Simulation summary

[PBEsol on rescaled r2SCAN geometries] NiAl (Pm3̄m), interstitial C (Cᵢ), another low-energy site, C with 2 Al and 4 Ni neighbors, 1.43 Å from the nearest ideal Al lattice position (remark: not checked against measurements): relative energy (above r2SCAN's most stable site, which has C next to 2 Ni and 4 Al; without zero-point energy) = 0.00 eV
[r2SCAN+rVV10 on rescaled r2SCAN geometries] Al₃Sc (Pm3̄m), interstitial F (Fᵢ), a further low-energy defect structure, 2 Al adjacent to the F atom, which lies 1.48 Å from the closest ideal Al site (remark: not checked against measurements): relative energy (above r2SCAN's most stable site, which has F next to 3 Al and 1 Sc; without zero-point energy) = 0.10 eV
[r2SCAN+rVV10 on rescaled r2SCAN geometries] Mo₃Al (Pm3̄n), interstitial H (Hᵢ), a further low-energy defect structure, 4 Mo adjacent to the H atom, which lies 1.75 Å from the closest ideal Mo site (remark: not checked against measurements): relative energy (above r2SCAN's most stable site, which has H next to 3 Mo and 1 Al; without zero-point energy) = 0.06 eV